Computed values

r²SCAN + spin-orbit coupling predicts that SnWO4 in P213 has a valence-band spin splitting of 42 meV, a valence-band spin-splitting constant of 0.23 eV Å, a conduction-band spin splitting of 93 meV and a spin-splitting strength α in the conduction band of 0.35 eV Å.
r²SCAN + spin-orbit coupling predicts that O2 Si1 in Cc, no. 9 has a valence-band spin splitting of 1 meV and a conduction-band spin splitting of 0.00 meV.
r²SCAN + spin-orbit coupling gives C16H16Cl2GaNO3 in P-1, no. 2 a valence-band spin splitting of 0.00 meV, a valence-band spin-splitting constant of 0.00 eV Å, a conduction-band spin splitting of 0.00 meV and a spin-splitting strength α in the conduction band of 0.00 eV Å.
r²SCAN + spin-orbit coupling predicts that C14H11LiO4 in P-1, no. 2 has a valence-band spin splitting of 0.00 meV, a valence-band spin-splitting constant of 0.00 eV Å, a conduction-band spin splitting of 0.00 meV and a spin-splitting strength α in the conduction band of 0.00 eV Å.